Computed values

We ran LDA on Ge<sub>2</sub>SbInTe<sub>5</sub> (P3m1) and found that its ΔH<sub>f</sub> is -0.14 eV/atom.